Simulation summary

We ran RPA@r2SCAN on MgZnHfTiN4 (P2/m) (remark: doubtful: the cell and its end members may not have kept one structure) and found that its energy of mixing from Mg2HfTiN4 and Zn2HfTiN4 in the P2/m structure is -7.553 meV/atom.